DFT results

At the r2SCAN+D3(BJ) level, a sheet of Sb6Se2Te7 [C2/m] (2 layers) shows an EA of 4.36 eV. According to r2SCAN+rVV10, a sheet of Ge2Sb2Se5 [P-3m1] (1 layer) has an EA of 4.59 eV. At the revPBE level, the YSc4N5 (100) surface [C2/m] (14.1 Å film) shows an EA of 2.99 eV. At the DFT (PBEsol) level, the PbCdTe2 (11-20) surface [R-3m] (6.6 Å film) shows an EA of 4.56 eV. At the PBE+D3 level, the LaAgO2 (11-20) surface [R-3m] (7.6 Å film) shows an EA of 1.68 eV. According to HSE06@PBE, the hexagonal cadmium telluride (10-10) surface (4.0 Å film) has an EA of 3.46 eV. Measurements on CdTe (F-43m) find an electron affinity of 4.28 eV (p-type). According to DFT (PBEsol), the (010) surface of M'-YTaO4 [P2/c] (16.3 Å film) has an EA of 3.52 eV. According to rVV10, a sheet of SnGeSb4Se8 [C2/m] (1 layer) has an EA of 5.04 eV. According to HSE06@PBE, the alpha-caesium bifluoride (100) surface (12.2 Å film) has an EA of 0.90 eV. According to DFT (PBE), the La4N2S3 (100) surface [Pnnm] (13.6 Å film) (remark: doubtful: the cells may differ in a second way, such as a distortion that only some of them made, so their differences needn't come from the stated change) has an EA of 2.52 eV. At the revTPSS level, a sheet of ZrSnS4 [P2/m] (2 layers) shows an EA of 6.35 eV. At the DFT (PBE) level, the SnPbSeTe (100) surface [P4/nmm] (4.4 Å film) shows an EA of 3.52 eV. According to DFT (PBEsol), the InGaAlN3 (11-20) surface [P3m1] (6.5 Å film) has an EA of 4.32 eV. At the DFT (LDA) level, a (010) film of MgZn2S3 (about 12 Å thick ({110} on the underlying cubic axes), with Se for the outermost S) shows an EA of 3.69 eV. At the DFT (PBEsol) level, the (001) surface of ScGaO3 [Pnma] (7.5 Å film) shows an EA of 3.72 eV. According to DFT (LDA), a sheet of Zr3TiSe8 [Pmm2] (2 layers) (remark: doubtful) has an EA of 5.73 eV. According to DFT (PBE), the (001) surface plane of zinc selenate (ZnSeO4) [P2/c] (4.8 Å film) (remark: doubtful: the cells may differ in a second way, such as a distortion that only some of them made, so their differences needn't come from the stated change) has an EA of 5.32 eV. According to r2SCAN+D3(BJ)-ATM, the (110) surface of Sc4InN5 [I4/mmm] (4.5 Å film) has an EA of 2.33 eV. According to DFT (LDA), a sheet of AgNO2 [Imm2] (3 layers) has an EA of 5.91 eV. At the DFT (LDA) level, the SnGe2SeTe2 (11-20) surface [P3m1] (4.2 Å film) shows an EA of 4.18 eV. At the RPBE level, the rock-salt lead(II) telluride (001) surface (6.6 Å film) shows an EA of 3.15 eV. Measurements on PbTe (Fm-3m) find an electron affinity of 4.6 eV. According to DFT (r2SCAN), the Mg3STe2 (11-20) surface [P3m1] (8.7 Å film) has an EA of 3.05 eV. At the DFT (PBE) level, the (100) surface plane of bismuth oxyselenide (Bi2O2Se) [I4/mmm] (7.9 Å film) shows an EA of 3.43 eV. At the WC level, the Zn4Se2TeS (100) surface [I-42m] (14.2 Å film) shows an EA of 3.95 eV. According to DFT (LDA), the In2AlPAs2 (010) surface [Cm] (8.3 Å film) has an EA of 4.23 eV. At the DFT (PBEsol) level, a Ga_Bi center (site 2 of 4) in a sheet of Bi4SSe5 (1 in 8) shows an EA of 4.94 eV. According to DFT (PBE), the Mg3Zn2O5 (100) surface [C2/m] (4.3 Å film) has an EA of 3.79 eV. According to DFT (r2SCAN), a sheet of Zr2Se3S [Cm] (2 layers) (remark: doubtful) has an EA of 5.35 eV. According to DFT (LDA), a sheet of ZrSSe [R3m] (1 layer) (remark: doubtful) has an EA of 5.97 eV. According to r2SCAN+D3(BJ), the (010) surface of wolframite-type ScTaO4 [P2/c] (17.0 Å film) has an EA of 2.76 eV. At the r2SCAN+rVV10 level, a sheet of BiSbS3 [Cm] (2 layers) (remark: doubtful) shows an EA of 5.24 eV. According to DFT (PBEsol), the (010) surface of CdHgZnTe3 [Imm2] (6.7 Å film) has an EA of 3.83 eV.